Computed values

Ta2NbC3 in P-62c by r²SCAN => DOS near E_F (about ±0.4 eV) 0.525 states/eV per atom
YVAs2 in No. 123, +3% (001) biaxial strain by LDA => DOS near E_F (about ±0.4 eV) 0.866 states/eV per atom, maximum local spin moment 1.816 μB
ordered NbW0.5Mo0.5S4 in No. 25, -1% (010) biaxial strain by PBE+D3(BJ) => DOS near E_F (about ±0.4 eV) 0.444 states/eV per atom, energy relative to the unstrained structure 3.025 meV/atom, half-trace of the in-plane stress tensor (compression negative) -2.621 GPa
WTi2ReS8 in No. 187, +0.8% (0001) biaxial strain by PBE+D3(BJ) (remark: doubtful: the average over energy may be far from the value at the Fermi level itself, and can even change the other way) => DOS near E_F (about ±0.4 eV) 0.364 states/eV per atom, DOS spin polarization near E_F 13.57 %
NbO2 in No. 61, +2% (001) biaxial strain by PBE => DOS near E_F (about ±0.4 eV) 0.594 states/eV per atom, energy relative to the unstrained structure 11.70 meV/atom, half-trace of the in-plane stress tensor (compression negative) 8.516 GPa
V4AlC3 MAX phase in P63/mmc, +4.5% biaxial strain in the (0001) plane, other dimensions held by PBE => DOS near E_F (about ±0.4 eV) 0.575 states/eV per atom, energy relative to the unstrained structure 64.34 meV/atom, half-trace of the in-plane stress tensor (compression negative) 20.26 GPa
ZrNbCN in P4mm, +1.5% uniaxial strain along [001] by PBE => DOS near E_F (about ±0.4 eV) 0.387 states/eV per atom, uniaxial stress σ (positive in tension) 7.195 GPa
ordered Ta0.5Nb0.5C in No. 174, at p = 10 GPa by AM05 => DOS near E_F (about ±0.4 eV) 0.525 states/eV per atom
NiAuIn2 in P2/m, +1.5% biaxial strain in the (100) plane, other dimensions held by PBEsol => DOS near E_F (about ±0.4 eV) 0.398 states/eV per atom, half-trace of the in-plane stress tensor (compression negative) 3.126 GPa
Ca3NbO4 in No. 221 by PBEsol (remark: doubtful) => DOS near E_F (about ±0.4 eV) 0.381 states/eV per atom
Ta2Nb2VMoN6 in P-6, +3% uniaxial strain along [0001] by PBE (remark: doubtful) => DOS near E_F (about ±0.4 eV) 0.376 states/eV per atom
ordered TaW1.5Mo0.5N3 in No. 156, +1% (11-20) biaxial strain by PBE => DOS near E_F (about ±0.4 eV) 0.638 states/eV per atom, energy relative to the unstrained structure 2.802 meV/atom, half-trace of the in-plane stress tensor (compression negative) 3.789 GPa